Sr2NiRh3As4 in P-4m2 was studied in DFT (r2SCAN), where its bare intraband plasma frequency ħω_p equals 4.24 eV, its minimum unscreened plasma energy over polarizations equals 2.68 eV, its first (lowest) plasmon energy equals 16.14 eV, its localized surface plasmon resonance quality factor −ε1/ε2 at 633 nm equals 0.39, its solar absorptance αs (opaque) equals 41 % and its light transmittance τv of a 10 nm layer equals 42 %. Co2VAl in Fm-3m was studied in DFT (r2SCAN), where its bare intraband plasma frequency ħω_p equals 2.75 eV, its first (lowest) plasmon energy equals 17.47 eV, its solar absorptance αs (opaque) equals 45 %, its light transmittance τv of a 10 nm layer equals 6 % and its mean imaginary part of the interband dielectric function from 800 to 2500 nm equals 17.